Calculated properties

We ran DFT-r2SCAN on monoclinic ordered NiGe0.5Si0.5 (Cm) (remark: doubtful: it includes the strain energy of another functional's geometry) and found that its E_f is -0.3 eV per atom.
We ran DFT (LDA) on orthorhombic HfTa3O8 (Cmmm) (remark: doubtful: it includes the strain energy of another functional's geometry) and found that its E_f is -3.1 eV per atom.